First-principles data

A Ga atom (bonded to 5 O at 1.83 to 2.18 Å) in low-density non-crystalline InGaZnO4 (mass density 5.53 g/cm³) (defect-free, quenched sample 2) was studied in LAK on r2SCAN geometries (remark: such values missed their lab check; a learned potential made the glass), where its quadrupole interaction constant C_Q of the ⁷¹Ga nucleus equals 20.9 MHz.